{"formula": "dissociative attachment process e + SnF(OH)2 → F + Sn(OH)2⁻ in the gas phase", "xc": "PBE0-D3(BJ)//ωB97X-D3(BJ)", "remark": "not checked against measurements", "thermochemical threshold energy at 0 K [eV]": 2.31}
{"formula": "gas-phase electron-impact dissociative ionization e + SiOCl2 → SiOCl⁺ + Cl + 2e", "xc": "B2GP-PLYP-D3(BJ)//ωB97X-D3(BJ)", "remark": "not checked against measurements", "thermochemical threshold energy at 0 K [eV]": 13.50}
{"formula": "the gas-phase dissociative electron attachment e⁻ + SnMe2F → SnMe2⁻ + F", "xc": "PBE0-D3(BJ)//ωB97X-D3(BJ)", "remark": "not checked against measurements", "thermochemical threshold energy at 0 K [eV]": 3.22}
{"formula": "gas-phase ion-pair formation e⁻ + Ir(thd)(CO) → Ir(thd)⁻ + CO⁺ + e⁻", "case": "thd: 2,2,6,6-tetramethyl-3,5-heptanedionato", "xc": "r2SCAN-D4//ωB97X-D3(BJ)", "remark": "not checked against measurements; a ground state's spin is unsure", "thermochemical threshold energy at 0 K [eV]": 16.49}
{"formula": "gas-phase dissociative electron attachment e⁻ + SnMe2(tBu) → SnMe2 + tBu⁻", "xc": "ωB97M-V//ωB97X-D3(BJ)", "remark": "not checked against measurements", "thermochemical threshold energy at 0 K [eV]": 1.41}
{"formula": "the gas-phase dissociative electron attachment e⁻ + AlH2(SiH3) → AlH(SiH3) + H⁻", "xc": "CCSD(T)//ωB97X-D3(BJ)", "remark": "not checked against measurements", "thermochemical threshold energy at 0 K [eV]": 2.79}
{"formula": "NH2-loss channel in gas-phase electron ionization of GeH2(NH2) yielding 2 electrons and GeH2⁺ as loosely associated fragments", "xc": "PBE0-D3(BJ)//ωB97X-D3(BJ)", "remark": "not checked against measurements", "thermochemical threshold energy at 0 K [eV]": 11.40}
{"formula": "gas-phase dissociative electron attachment e⁻ + SeMeBr → SeMe⁻ + Br", "xc": "CCSD(T)//ωB97X-D3(BJ)", "remark": "not checked against measurements", "thermochemical threshold energy at 0 K [eV]": 0.42}
{"formula": "gas-phase electron-impact dissociative ionization e + NF2Cl → NF2⁺ + Cl + 2e", "xc": "B2GP-PLYP-D3(BJ)//ωB97X-D3(BJ)", "remark": "not checked against measurements", "thermochemical threshold energy at 0 K [eV]": 13.01}
{"formula": "gas-phase ion-pair formation e⁻ + SnMe3(CF3) → SnMe3⁺ + CF3⁻ + e⁻", "xc": "B2GP-PLYP-D3(BJ)//ωB97X-D3(BJ)", "remark": "not checked against measurements", "thermochemical threshold energy at 0 K [eV]": 7.64}
{"formula": "ionizing electron–Y(NH2)3 collision in the gas phase that yields the Y(NH2)2 cation, a neutral NH2 fragment and 2 free electrons", "xc": "CCSD(T)//ωB97X-D3(BJ)", "remark": "not checked against measurements", "thermochemical threshold energy at 0 K [eV]": 9.73}
{"formula": "the gas-phase dissociative electron attachment e⁻ + Co(SiCl3) → Co + SiCl3⁻", "xc": "ωB97M-V//ωB97X-D3(BJ)", "remark": "not checked against measurements", "thermochemical threshold energy at 0 K [eV]": -0.17}
{"formula": "gas-phase dissociative ionization e⁻ + WF6(NMe3) → WF5(NMe3)⁺ + F + 2 e⁻", "xc": "PBE0-D3(BJ)//ωB97X-D3(BJ)", "remark": "not checked against measurements", "thermochemical threshold energy at 0 K [eV]": 11.44}
{"formula": "dissociation of an isolated RhOBr2 molecule into RhOBr and Br⁻ upon capture of a free electron", "xc": "B2GP-PLYP-D3(BJ)//ωB97X-D3(BJ)", "remark": "not checked against measurements", "thermochemical threshold energy at 0 K [eV]": -0.64}
{"formula": "gas-phase ion-pair formation e⁻ + SiCpMe3 → SiMe3⁺ + Cp⁻ + e⁻", "xc": "B2GP-PLYP-D3(BJ)//ωB97X-D3(BJ)", "remark": "not checked against measurements", "thermochemical threshold energy at 0 K [eV]": 7.58}
{"formula": "the gas-phase dissociative ionization e⁻ + Nb(vinyl)Cl4 → Nb(vinyl)Cl3⁺ (rearranged) + Cl + 2 e⁻", "xc": "B2GP-PLYP-D3(BJ)//ωB97X-D3(BJ)", "remark": "not checked against measurements", "thermochemical threshold energy at 0 K [eV]": 10.39}
{"formula": "fragmentation of gaseous Ru(CO)3(PF3) into Ru(CO)3 and PF3⁻ upon electron capture", "xc": "B2GP-PLYP-D3(BJ)//ωB97X-D3(BJ)", "remark": "not checked against measurements", "thermochemical threshold energy at 0 K [eV]": 2.16}
{"formula": "dissociation of an isolated RhO(OH)2 molecule into Rh(OH)2 and O⁻ upon capture of a free electron", "xc": "CCSD(T)//ωB97X-D3(BJ)", "remark": "not checked against measurements; some of this molecule's thresholds have a large triples correction", "thermochemical threshold energy at 0 K [eV]": 2.67}
{"formula": "gas-phase electron-impact dissociative ionization W(CO)2(N2) + e⁻ → CO⁺ + W(CO)(N2) + 2e⁻", "xc": "r2SCAN-D4//ωB97X-D3(BJ)", "remark": "not checked against measurements; a ground state's spin is unsure", "thermochemical threshold energy at 0 K [eV]": 16.77}
{"formula": "gas-phase electron-impact dissociative ionization e + C6F14 → CF3CF2CF2CF2CF2CF2⁺ + F + 2e", "case": "parent molecule: perfluorohexane", "xc": "PBE0-D3(BJ)//ωB97X-D3(BJ)", "thermochemical threshold energy at 0 K [eV]": 14.05}
{"formula": "gas-phase dissociative ionization e⁻ + BMeI2 → BI2 + CH3⁺ + 2 e⁻", "xc": "CCSD(T)//ωB97X-D3(BJ)", "remark": "not checked against measurements", "thermochemical threshold energy at 0 K [eV]": 14.11}
{"formula": "electron-impact ion-pair formation from gas-phase TeO(OH) giving Te(OH)⁺ and O⁻", "xc": "r2SCAN-D4//ωB97X-D3(BJ)", "remark": "not checked against measurements", "thermochemical threshold energy at 0 K [eV]": 11.09}
{"formula": "gas-phase dissociative electron attachment e⁻ + AlCl(OSiMe3) → Al(OSiMe3) + Cl⁻", "xc": "PBE0-D3(BJ)//ωB97X-D3(BJ)", "remark": "not checked against measurements", "thermochemical threshold energy at 0 K [eV]": -0.43}
{"formula": "gas-phase electron-impact dissociative ionization NbCl4(NCO) + e⁻ → NCO⁺ + NbCl4 + 2e⁻", "xc": "B2GP-PLYP-D3(BJ)//ωB97X-D3(BJ)", "remark": "not checked against measurements", "thermochemical threshold energy at 0 K [eV]": 15.15}